Computed values

Ca6Sr2Si3Ge [Pm] | N12 | formation energy referenced to the Pmc21 phases of SrCa3Ge2 and SrCa3Si2 0.560 meV atom⁻¹
Ca6Sr2SiGe3 [Pm] | HSE06 | formation energy referenced to the Pmc21 phases of SrCa3Ge2 and SrCa3Si2 0.336 meV atom⁻¹